| crystal | space group | case | functional | remark | result |
|---|---|---|---|---|---|
| a 6-atom Pt cluster on Ag(111) | - | lowest form found, unreacted with the surface | RPBE | the same calculation in r2SCAN+rVV10 missed its lab check; rests on an intact structure that is metastable against reacting with the surface; the program warned about an electronic state | ΔE of fission into supported clusters of size 4 and 2 1.98 eV |
| amorphous InGaZnO4 (cooled at 270 K/ps) | - | O atom (of a hydroxyl; neighbours Zn at 2.00 Å (which has 4 O), In at 2.16 Å (5 O), In at 2.60 Å (6 O); H at 0.977 Å; 0.98 Å from the defect) at interstitial H (charge +1; as a hydroxyl; nearest metals Zn at 2.3 Å, In at 2.5 Å, Zn at 2.8 Å, In at 2.9 Å and Zn at 3.1 Å) | LAK with a full core hole on r2SCAN geometries | such values missed their lab check; a learned potential made the glass | O K-edge XANES onset shift (same atom, with defect minus without) 2.17 eV; O K-edge absorption centroid shift relative to the same atom without the defect 0.80 eV |
| bare Cu(111) surface | - | methoxo(methyl)bis(methylcyclopentadienyl)hafnium adsorbed on a full inhibitor layer of butylphosphonic acid (bound by BuPO3H2 → PC4H10O3* + ½ H2; 5.4 per nm²), less one molecule per cell,, 1.48 nm² surface unit cell | transition-state theory on r2SCAN+rVV10 | not checked against measurements; the reference layer relaxed to a lower form; with estimated vibrations | log10[k_des,mol (s⁻¹)] at 150 °C 12.8 |
| Pt (platinum) | #225 | {100}-microfaceted close-packed step (A step) on the (111) surface, vicinal model: unreconstructed (557), single-height steps, terrace width = 13.6 Å | GGA-PBEsol | rough, as it depends on the slab's thickness; such dipoles came out smaller than the few measured ones | dipole moment per step-edge period μ_step (positive for a work function decrease) 0.068 D |
| vacuum-separated HfO2 (100) slab containing 12 cation planes and constructed from the non-centrosymmetric orthorhombic structure (space group Pca2_1) | - | polar axis: c, adsorbates: none | r2SCAN+rVV10 | not checked against measurements | polar displacement in the middle of the film as a fraction of the bulk value, along the bulk displacement direction 99 %; magnitude of the in-plane cation–anion polar displacement at the film center 0.283 Å; out-of-plane cation–anion polar displacement magnitude δ_⊥ at the film center 0.000 Å |
| Si dangling bond back-bonded to two Si and one O near the interface of the HfO2/SiO2/Si(001) stack | - | 0.5 Å into the Si from interface 4, the lower (001) face of Si against SiO2, total charge 0, reaction: Si-H + H′2 → Si-H′ + HH′ | HSE | one path at one site in one model; the reactants have a lower arrangement; this method missed its lab check | E_a,fwd 1.66 eV; reaction energy (negative = exothermic) -0.62 eV |
| zircon (ZrSiO4) | - | Au_Si | r²SCAN | - | gold Bader net charge at a total defect charge of +1 1.52 e; gold Bader net charge at a total defect charge of 0 1.34 e; gold Bader net charge at a total defect charge of -1 1.16 e; gold Bader net charge at a total defect charge of -2 0.86 e; gold Bader net charge at a total defect charge of -3 0.45 e |
| Ti(CH3)2Cp adsorbed on N/Ti-terminated TiN(100) | - | - | rev-vdW-DF2 | - | net adsorbate charge (Bader partitioning of the electron density) -0.14 e; ΔΦ upon adsorption (1 adsorbate per 1.07 nm²) -0.06 eV; upper end of the adsorbate's harmonic vibrational spectrum 3151 1/cm |